Crystal; Space group; System; Theory; Remark; Result; experiment
Li2HgSiO4; I-42m; -; DFT-HSE06; -; "theoretical least direct gap 3.82 eV; theoretical band gap with spin-orbit coupling 2.77 eV; density 5.71 g/cm³; energy above competing phases 20 meV/atom"; -
ZnSiAsP; I212121; -; HSE06 with spin-orbit coupling where it matters, at 300 K; -; density-of-states mass of the holes in HSE06 0.48 mₑ; -
TeSO5; P-1; -; DFT-r2SCAN; -; "shear modulus 23 GPa; Young's modulus 58 GPa"; -
Ga2SiTe; I-42d; gap: own, wavelength: 589, thickness: 500; r²SCAN with independent particles and r²SCANh's gap; -; "spread of the onset of absorption between polarisations 0.11 eV; absorption coefficient at 589 nm 2.41 per μm; limiting solar efficiency of a film 500 nm thick 18.3 %; electronic permittivity by independent particles 11.20"; -
GdCuO2; R-3m; -; Boltzmann equation in the hybrid HSE06; without scattering by spins; "ratio of the best direction's lattice thermal conductivity to the worst's at 300 K by the Boltzmann equation in HSE06 1.42; lattice thermal conductivity in its worst direction at 300 K by the Boltzmann equation in HSE06 19.87 W/(m K); mean lattice thermal conductivity in HSE06 at 300 K 22.62 W/(m K)"; -
Cu2CdSiSe4; I-42m; -; DFT-r2SCAN; -; volume 22.4 Å³ per atom; -
BaGa2GeSe6; P1; -; r²SCANh; -; theoretical band gap 2.97 eV; BaGa2GeSe6 (R3): band gap = 2.81 eV
Y2WO6; P2/c; -; derived from AMSET without the carriers' screening of phonons (r²SCAN's bands fitted to HSE06's, with spin-orbit coupling), and from the phonons' Boltzmann equation (r²SCAN); -; peak figure of merit with electrons at 900 K for the lattice scaled from 300 K 0.0342; -
CdCN2; R-3m; -; DFT-r2SCAN; -; "density 4.72 g/cm³; energy above competing phases -3 meV/atom"; -
K2Ti4O9; C2/m; -; DFT-HSE06; -; static permittivity 18.9; -
Pb5TeO8; P2_1/c; -; Meep, on r²SCAN with the gap of HSE06; -; efficiency of a flat lens's zone at 532 nm 49.5 %; -
Sc2GeSe; R-3m; -; the RPA on the rivals' mixture (on r²SCAN's orbitals); -; energy above the rivals' mixture by the RPA 5 meV per atom; -
HfNi4P2; P4_2/mnm; -; the Boltzmann equation for a metal (on r²SCAN's electron-phonon coupling, with PBEsol's spin-orbit correction); -; "mean free path of electrons at 300 K in r2SCAN, with any correction for spin-orbit coupling 3.0 nm; phonon-limited resistivity at 300 K 45.57 μΩ cm; resistivity at 300 K of a square wire 8 nm wide in r2SCAN, with any correction for spin-orbit coupling 50.3 μΩ cm; Drude lifetime of the electrons at 300 K in r2SCAN, with any correction for spin-orbit coupling 9.7 fs; ratio of the highest to the lowest resistivity by direction in r2SCAN, with any correction for spin-orbit coupling 1.26; phonon-limited resistivity at 300 K along the best direction in r2SCAN, with any correction for spin-orbit coupling 39.28 μΩ cm"; -
ZrSnSe4; P-3m1; -; DFT-HSE06; -; theoretical band gap 1.09 eV; -
BaGa2O4; P63; (0001) surface; DFT-r2SCAN; -; surface energy 0.97 J/m²; -
BaAu10Pb; I4_1/amd; -; DFT-r2SCAN; -; "shear modulus 15 GPa; Young's modulus 42 GPa"; -